{"formula": "HfTaSi", "sg": "Ima2", "xc": "PET-OMAD-S (machine-learned potential)", "isotropic shear modulus μ (Hill approximation) [GPa]": 94.22, "Young's modulus (Voigt–Reuss–Hill average) [GPa]": 236.5, "Poisson's ratio (Voigt–Reuss–Hill average)": 0.255, "polycrystalline P-wave velocity [km s⁻¹]": 4.750, "transverse acoustic velocity v_T in polycrystalline form [km s⁻¹]": 2.725, "Debye temperature from elastic wave velocities [K]": 351.1}